Within WC, Li2AgAlN2 [Pmn21] is found to have a reciprocal of the direction-averaged inverse hole effective mass of 1.738 m₀.
KLaSnRuO6 [F-43m] was studied in DFT (PBEsol), where its electronic density of states near the Fermi level (within about 0.2 eV) equals 0.412 states/eV per atom, its spin polarization P close to the Fermi level equals -91.44 % and its largest single-site spin moment (m_max) equals 1.340 μ_B.